Calculated properties

Formula & Case & Method & Remark & Result \\
\hline
a free-standing (010) film of 6 cation layers cut from polar orthorhombic (Pca21) HfO2 & polar axis c, at -1.5% biaxial strain, bare & HSE06 on r²SCAN+rVV10 geometries & not checked against measurements; the k-mesh can miss a band edge & ionisation potential averaged over the two faces 8.29 eV; electron affinity averaged over both surfaces 3.09 eV; computed bandgap energy (counting any surface states) 5.20 eV \\
isolated slab with 6 metal-atom layers built from bulk P42/nmc Hf$_{0.5}$Zr$_{0.5}$O$_{2}$ in the (001) orientation & (hkl) in the 3.6 × 3.6 × 5.2 Å cell setting, Hf/Zr ordered in alternate planes, in-plane ε$_{xx}$ = ε$_{yy}$ = -3%, no adsorbates & r²SCAN+rVV10 & the same calculation in HSE06 missed its lab check; the k-mesh can miss a band edge & ionization energy from the bulk VBM averaged over both surfaces 8.19 eV \\
a free-standing (112) film of 8 cation layers cut from tetragonal (P42/nmc) ZrO2 & indexed on a 3.6 × 3.6 × 5.2 Å cell, with 1 HF taken up on each face per 37 Å² cell & one-shot HSE06 on r²SCAN+rVV10 orbitals and geometries & not checked against measurements; it may have no barrier to the lower form; sensitive to the arrangement of H; only metastable; the k-mesh can miss a band edge & ionisation potential averaged over the two faces 9.06 eV; electron affinity averaged over both surfaces 3.31 eV; computed bandgap energy (counting any surface states) 5.75 eV \\